compound, symmetry, functional, remark, alloy formation enthalpy from the P4/mbm parent compounds CoInSn and CoSnPb [meV per atom]
Co4In3Sn4Pb, No. 38, optB88-vdW, doubtful: it includes the strain energy of another functional's geometry, -0.732
Co4InSn4Pb3, No. 38, HSE06, doubtful: it includes the strain energy of another functional's geometry, -2.064